DFT results

r2SCAN+rVV10 run on MnCo2Pb3 (Cmmm), on the lattice of MnCo2Sn3 finished: density of states within about 0.2 eV of the Fermi level = 0.581 states/eV per atom, spin polarisation near the Fermi level = -23.74 %, largest spin moment on one atom = 3.536 μB
PBEsol run on Cu3 Ir3 V2 (P6̄m2, no. 187), constrained to the V₂Ru₃Ir₃ lattice finished: density of states within about 0.2 eV of the Fermi level = 0.735 states/eV per atom
PBEsol run on Au1 Br1 Cl1 (P2₁/m, no. 11) finished: density of states within about 0.2 eV of the Fermi level = 0.749 states/eV per atom
MGGAC run on Hf1 Mo2 Nb1 (Fm3̄m, no. 225) finished: density of states within about 0.2 eV of the Fermi level = 1.141 states/eV per atom, mean Fermi velocity = 5.284 10⁵ m/s
mBEEF run on Mo2 Nb1 P4 Ta1 (Pmm2, no. 25) finished: density of states within about 0.2 eV of the Fermi level = 0.402 states/eV per atom
PBEsol run on Cu2PdZn4 (I4/mmm) finished: density of states within about 0.2 eV of the Fermi level = 0.253 states/eV per atom
WC run on Pd2CuSn (I4/mmm), -1.5% biaxial strain in the (010) plane finished: density of states within about 0.2 eV of the Fermi level = 0.411 states/eV per atom, mean Fermi velocity = 7.550 10⁵ m/s
LDA run on As2 Bi1 Y3 (P3̄m1, no. 164) finished: density of states within about 0.2 eV of the Fermi level = 0.206 states/eV per atom
HSE06+D3(BJ) run on TaS2 (R-3m), -2.4% biaxial strain in the (0001) plane, other dimensions held finished: density of states within about 0.2 eV of the Fermi level = 0.356 states/eV per atom, mean Fermi velocity = 7.148 10⁵ m/s, energy relative to the unstrained cell = 16.90 meV/atom, mean in-plane stress, positive in tension = -6.358 GPa
r2SCAN+SOC run on Ba1 Ge1 Zn1 (P6₃/mmc, no. 194), under biaxial strain of +2.4% in the (0001) plane, other dimensions fixed finished: density of states within about 0.2 eV of the Fermi level = 0.151 states/eV per atom
SCAN run on L1₁-ordered PtCu, under biaxial strain of +1.5% in the (112̄0) plane finished: density of states within about 0.2 eV of the Fermi level = 0.415 states/eV per atom, mean Fermi velocity = 7.666 10⁵ m/s
PBEsol run on Mn1 O2 Pd1 (R3̄m, no. 166), constrained to the PdCoO₂ lattice finished: density of states within about 0.2 eV of the Fermi level = 0.444 states/eV per atom, mean Fermi velocity = 2.925 10⁵ m/s, spin polarisation near the Fermi level = -60.93 %, largest spin moment on one atom = 1.940 μB